Computed values

formula & symmetry & case & method & result & experiment \\
\hline
wurtzite zinc(II) oxide & P63mc & - & DFT (PBE) & shear modulus (Hill average) 41.10 GPa; Young's modulus (Hill average) 111.5 GPa; elastic constant C11 188.4 GPa; elastic constant C12 107.4 GPa; elastic constant C13 93.77 GPa & shear modulus = 44.2 GPa (zincite, polycrystal, 298 K, 99% dense, ultrasonic interferometry), Young's modulus = 127 GPa (ceramic, 298 K, extrapolated to zero porosity), C11 = 209.7 GPa (zincite, single crystal, 298 K), C12 = 121.1 GPa (zincite, single crystal, 298 K), C13 = 105.1 GPa (zincite, single crystal, 298 K) \\
Al3PAs2 & Imm2 & - & BLYP & hole mass (harmonic mean over directions) 0.261 m_e & - \\
Al6PAs3Sb2 & Pmm2 & uniaxial [010] strain of -2.4% & DFT-LDA & volume 23.7 Å³ per atom & - \\
wurtzite AlSb & P63mc & +1% biaxial strain in the (11-20) plane & DFT (PBE) & hole mass (harmonic mean over directions) 0.184 m_e; energy relative to the unstrained cell 1.895 meV/atom; mean in-plane stress, positive in tension 1.022 GPa & unstrained AlSb (F-43m): hole mass = 0.4 m_e (mean value) \\